Calculated properties

When the elementary step N2O* ⟶ NO* + N* on a Rh(111) surface precovered with hexafluoroacetylacetonate at 1.3 nm⁻² (1.57 nm² cell, hfac: hexafluoroacetylacetonate) is calculated with harmonic transition-state theory on optB88-vdW//rev-vdW-DF2 (remark: the same calculation in rev-vdW-DF2 missed its lab check on clean surfaces' barriers), the decadic logarithm of the forward rate coefficient in s⁻¹ at 200 °C is 9.8, the decadic logarithm of the forward rate coefficient in s⁻¹ at 300 °C is 10.3, the decadic logarithm of the forward rate coefficient in s⁻¹ at 400 °C is 10.6, the log10 k_b (s⁻¹ per site, unit coverages) at 300 °C is -5.3 and the log10 of the reactive sticking coefficient at 300 °C, neglecting site blocking by the layer is -1.1.

When Ir(acac)(CO)2* → Ir(CO)2* + acac* on Ir(111) with 5.6 CO nm⁻² preadsorbed (1.61 nm² cell, acac: acetylacetonate) is calculated with harmonic transition-state theory on r2SCAN+rVV10//rev-vdW-DF2 (remark: the same calculation in rev-vdW-DF2 missed its lab check on clean surfaces' barriers; DFT didn't follow the whole path; may be too fast, as any rise to the separated fragments isn't counted), the decadic logarithm of the forward rate coefficient in s⁻¹ at 200 °C is 3.5, the decadic logarithm of the forward rate coefficient in s⁻¹ at 300 °C is 5.2, the decadic logarithm of the forward rate coefficient in s⁻¹ at 400 °C is 6.4 and the log10 of the reactive sticking coefficient at 300 °C, neglecting site blocking by the layer is 0.0.

When the reaction N2O* → N2* + O* on Ru(0001) precovered with 1.9 (MeCp) per nm² (1.59 nm² cell) is calculated with harmonic transition-state theory on RPBE//rev-vdW-DF2, the decadic logarithm of the forward rate coefficient in s⁻¹ at 200 °C is 11.9, the decadic logarithm of the forward rate coefficient in s⁻¹ at 300 °C is 12.1, the decadic logarithm of the forward rate coefficient in s⁻¹ at 400 °C is 12.3, the log10 k_b (s⁻¹ per site, unit coverages) at 300 °C is -13.6 and the log10 of the reactive sticking coefficient at 300 °C, neglecting site blocking by the layer is -2.4.